DFT results

Within r2SCAN+SOC, Si2Ge3C [P3m1] is found to have a density of states within about 0.2 eV of the Fermi level of 0.097 states/eV per atom. TiPd2Ag4 [C2/m] was studied in LDA, where its density of states within about 0.2 eV of the Fermi level equals 0.483 states/eV per atom. Cu3Au-type HfIr<sub>3</sub> was studied in TM, where its density of states within about 0.2 eV of the Fermi level equals 0.676 states/eV per atom and its mean Fermi velocity equals 4.956 10⁵ m/s. Within BLYP, Ir<sub>4</sub>P<sub>3</sub>Sr [No. 123] is found to have an energy of formation of -0.62 eV per atom. Within PBEsol, AgCrRh<sub>6</sub> [No. 123] is found to have a lowest optical phonon at the zone centre (negative if imaginary) of 94.29 cm⁻¹. Within PBE0-1/3, Ta4Ir5P5 [I-4] is found to have a calculated smallest direct gap of 2.905 eV. Within PBEsol, Heusler AlMn<sub>2</sub>V [No. 225] (remark: doubtful) is found to have an energy of formation of -0.32 eV per atom. Al<sub>6</sub>O<sub>12</sub>Sr<sub>4</sub>Te sodalite was studied in PBEsol, where its mean electron mass equals 0.37 electron masses.